Computed values

- HfS2Se2Sn in #156, external pressure of 2 GPa: MACE-MPA-0+D3(BJ) (machine-learned potential) (remark: without LO-TO splitting) highest-frequency Γ mode without LO–TO splitting 329 cm-1
- NiS in Fm-3m, +1% biaxial strain in the (001) plane: CHGNet 0.3.0 (machine-learned potential) strain energy per atom 4.780 meV/atom, direction-averaged in-plane stress σip (positive for tension) 4.260 GPa